Within HSE06 hybrid DFT, an O atom (bonded to 2 Si at 1.62 to 1.63 Å with an angle of 147°; 2.3 Å from the defect's centre; 4.5 Å into the amorphous SiO2 from the interface) at an O vacancy (charge 0; 5.6 Å into the amorphous SiO2 from the interface) in a stack of film of SiO2 on (001) Si0.75Ge0.25 fully strained to Si (remark: one small model of the interface; the alloy is an ordered stand-in) is found to have a ground-state IAO charge of O of -0.93 e.
An O atom (bonded to 3 Hf at 2.00 to 2.30 Å; 3.5 Å from the defect's centre; 6.7 Å into the amorphous HfO2 from the interface) at an O vacancy (charge +2; 6.2 Å into the amorphous HfO2 from the interface) in a stack of amorphous HfO2 on monolayer WS2 was studied in HSE06 on HSE06+D3(BJ) geometries (remark: one small model of the interface; includes a wider rearrangement of the stack), where its ground-state IAO charge of O equals -0.75 e.
An O atom (bonded to 4 Hf at 2.06 to 2.44 Å; 4.1 Å from the defect's centre; 2.8 Å into the amorphous HfO2 from the interface) at interstitial O (charge -2; 0.3 Å into the amorphous SiO2 from the interface) in a stack of amorphous HfO2 on an amorphous SiO2 substrate was studied in HSE06 hybrid DFT (remark: one small model of the interface; includes a wider rearrangement of the stack; atoms move off their sites), where its ground-state IAO charge of O equals -0.82 e.
An O atom (bonded to 2 Si at 1.62 to 1.64 Å with an angle of 154°; 1.9 Å from the defect's centre; 1.0 Å into the amorphous SiO2 from the interface) at a Si vacancy (charge 0; 0.9 Å into the Si from the interface) in a stack of SiO2 film on the Si(111) substrate was studied in HSE06 hybrid DFT (remark: one small model of the interface), where its ground-state IAO charge of O equals -0.91 e.
An O atom (bonded to 4 Al at 1.75 to 2.23 Å; 2.5 Å from the defect's centre; 3.3 Å into the amorphous Al2O3 from the interface) at interstitial O (charge -2; 1.8 Å into the amorphous Al2O3 from the interface) in a stack of amorphous Al2O3 on an amorphous InGaZnO4 substrate was studied in HSE06 hybrid DFT (remark: one small model of the interface; includes a wider rearrangement of the stack; atoms move off their sites), where its ground-state IAO charge of O equals -0.87 e.
Within HSE06 hybrid DFT, an O atom (bonded to 1 Si at 1.64 Å and 1 Hf at 2.07 Å with an angle of 136°; 4.1 Å from the defect's centre; 0.9 Å into the amorphous HfO2 from the interface) at a Si dangling bond (backed by two Si and one O) with added OH (charge 0; 0.4 Å into the amorphous HfO2 from the interface) in a stack of HfO2 film on the Si(001) substrate (remark: one small model of the interface) is found to have a ground-state IAO charge of O of -0.87 e.
An O atom (bonded to 3 Si at 1.76 to 1.87 Å; 2.6 Å from the defect's centre; 1.6 Å into the Si0.5Ge0.5 from the interface) at interstitial H (charge +1; 0.4 Å into the amorphous SiO2 from the interface) in a stack of film of SiO2 on (001) Si0.5Ge0.5 fully strained to Si was studied in HSE06 hybrid DFT (remark: one small model of the interface; the alloy is an ordered stand-in; includes a wider rearrangement of the stack), where its ground-state IAO charge of O equals -0.79 e.
Within HSE06 hybrid DFT, an added O atom (bonded to 1 O at 1.47 Å, 2 Zn at 2.06 to 2.13 Å and 1 Hf at 2.17 Å; 0.4 Å into the amorphous In3GaZn2O8 from the interface) at interstitial O (charge 0; 0.4 Å into the amorphous In3GaZn2O8 from the interface) in a stack of amorphous HfO2 on an amorphous In3GaZn2O8 substrate (remark: one small model of the interface) is found to have a ground-state IAO charge of O of -0.60 e.